First-principles data

ωB97M-V//ωB97X-D3(BJ) gives the reaction TaCl3⁺(g) → TaCl2⁺(g) + Cl(g) (remark: not checked against measurements) a dissociation energy at 0 K of 4.99 eV.

ωB97M-V//ωB97X-D3(BJ) predicts that the gas-phase dissociation LuMe3⁺ → LuMe2 + CH3⁺ (remark: not checked against measurements) has a dissociation energy at 0 K of 4.60 eV.

ωB97M-V//ωB97X-D3(BJ) predicts that the gas-phase dissociation SiF3(NiPr2)⁺ → SiF2(NiPr2)⁺ + F (remark: not checked against measurements) has a dissociation energy at 0 K of 5.13 eV.

ωB97M-V//ωB97X-D3(BJ) gives the OH⁻ + Mo(OH) fragmentation channel of gas-phase Mo(OH)2⁻ (remark: not checked against measurements) a dissociation energy at 0 K of 3.40 eV.

ωB97M-V//ωB97X-D3(BJ) gives the gas-phase dissociation Ru(O)H⁺ → RuO + H⁺ (remark: not checked against measurements; a ground state's spin is unsure) a dissociation energy at 0 K of 7.22 eV.

ωB97M-V//ωB97X-D3(BJ) gives the gas-phase dissociation GeH2(CF3)⁺ → GeH(CF3) + H⁺ (remark: not checked against measurements) a dissociation energy at 0 K of 7.34 eV.

ωB97M-V//ωB97X-D3(BJ) predicts that the gas-phase dissociation AsH(tBu)⁻ → As(tBu) + H⁻ (remark: not checked against measurements) has a dissociation energy at 0 K of 3.25 eV.

ωB97M-V//ωB97X-D3(BJ) predicts that the gas-phase dissociation AlH3(OMe2)⁺ → AlH2(OMe2) + H⁺ (remark: not checked against measurements) has a dissociation energy at 0 K of 8.58 eV.